Simulation summary

amorphous In-Ga-Zn oxide (In:Ga:Zn = 1:2:1), O atom (bonded to 2 In and 1 Ga; 2.71 Å from the defect) at an O vacancy holding one H (charge -1; as H on metal; the missing O was bonded to 1 In, 1 Ga and 1 Zn; nearest metals In at 2.0 Å, Zn at 2.1 Å, Ga at 2.6 Å, Ga at 3.2 Å and Zn at 3.5 Å) by r2SCAN (remark: not checked against measurements; a learned potential made the glass; metals trap two of the electrons, and in HSE06 such forms are almost never as stable as charge +1; includes a lasting rearrangement of the glass; without the cell's charged background, about 0.2 eV higher per unit of positive charge; with the core hole its sign may differ) → initial-state O 1s binding energy relative to the average for oxygen in the defect-free film -0.34 eV, initial-state contribution to the O 1s binding energy shift, referenced to the same atom with no defect present 0.05 eV
InGaZnO₄ in the amorphous phase, O atom (bonded to 1 In and 3 Zn; 3.90 Å from the defect) at an O vacancy holding one H (charge +1; as H on metal; the missing O was bonded to 1 In, 1 Ga and 1 Zn; nearest metals Ga at 1.8 Å, Zn at 2.1 Å, In at 2.4 Å, Zn at 3.0 Å and Ga at 3.5 Å) by r2SCAN (remark: not checked against measurements; a learned potential made the glass; includes a lasting rearrangement of the glass; without the cell's charged background, about 0.2 eV higher per unit of positive charge; with the core hole its sign may differ) → initial-state O 1s binding energy relative to the average for oxygen in the defect-free film -0.21 eV, initial-state contribution to the O 1s binding energy shift, referenced to the same atom with no defect present 0.26 eV
non-crystalline In–Ga–Zn oxide with [In]:[Ga]:[Zn] = 5:1:6, O atom (of a hydroxyl; neighbours Zn at 2.03 Å (which has 6 O), In at 2.16 Å (5 O); H at 0.968 Å; 0.97 Å from the defect) at interstitial H (charge -1; as a hydroxyl; nearest metals Zn at 2.5 Å, In at 2.6 Å, In at 2.6 Å, Ga at 2.7 Å and Zn at 2.9 Å) by r2SCAN (remark: not checked against measurements; a learned potential made the glass; it may ionize in a larger cell; metals trap two of the electrons, and in HSE06 such forms are almost never as stable as charge +1; without the cell's charged background, about 0.2 eV higher per unit of positive charge; with the core hole its sign may differ) → initial-state O 1s binding energy relative to the average for oxygen in the defect-free film -0.12 eV, initial-state contribution to the O 1s binding energy shift, referenced to the same atom with no defect present 0.25 eV
amorphous In-Zn oxide (In:Zn = 1:3), O atom (bonded to 1 In and 3 Zn; 2.70 Å from the defect) at an O vacancy holding one H (charge +1; as H on metal; the missing O was bonded to 3 In and 1 Zn; nearest metals Zn at 2.0 Å, In at 2.1 Å, In at 2.2 Å, In at 2.7 Å and Zn at 2.8 Å) by r2SCAN (remark: not checked against measurements; a learned potential made the glass; without the cell's charged background, about 0.2 eV higher per unit of positive charge; with the core hole its sign may differ) → initial-state O 1s binding energy relative to the average for oxygen in the defect-free film 0.01 eV, initial-state contribution to the O 1s binding energy shift, referenced to the same atom with no defect present -0.01 eV
non-crystalline In–Ga–Zn oxide with [In]:[Ga]:[Zn] = 1:3:2, O atom (bonded to 1 Ga and 3 Zn; 3.20 Å from the defect) at an O vacancy (charge 0; the missing O was bonded to 1 In, 1 Ga and 2 Zn; nearest metals Ga at 1.5 Å, Zn at 1.5 Å, Zn at 2.3 Å, In at 2.7 Å and Ga at 3.4 Å) by r2SCAN (remark: not checked against measurements; a learned potential made the glass; with the core hole its sign may differ) → initial-state O 1s binding energy relative to the average for oxygen in the defect-free film 0.61 eV, initial-state contribution to the O 1s binding energy shift, referenced to the same atom with no defect present 0.03 eV
amorphous oxide of In and Zn in the atomic ratio 1:1, O atom (bonded to 4 In; 3.34 Å from the defect) at an O vacancy holding two H (charge +2; as one H on metal and a hydroxyl; the missing O was bonded to 4 In; nearest metals In at 2.0 Å, In at 2.1 Å, In at 2.4 Å, In at 2.6 Å and In at 3.5 Å) by r2SCAN (remark: not checked against measurements; a learned potential made the glass; without the cell's charged background, about 0.2 eV higher per unit of positive charge; with the core hole its sign may differ) → initial-state O 1s binding energy relative to the average for oxygen in the defect-free film 0.59 eV, initial-state contribution to the O 1s binding energy shift, referenced to the same atom with no defect present 0.05 eV